{"formula": "Fe3Ge", "sg": "Pm-3m", "case": "+2% uniaxial strain along [001], other dimensions held", "xc": "DFT-PBEsol", "mean nearest-neighbour distance [Å]": 2.534, "minimum distance from Ge to its nearest neighbors [Å]": 2.534, "maximum distance from Ge to its first-shell neighbors [Å]": 2.560}
{"formula": "Sr4In3AuN4", "sg": "I4mm", "case": "+0.75% biaxial strain in the (001) plane", "xc": "MACE-MPA-0 (machine-learned potential)", "volume per atom [Å^3/atom]": 20.9}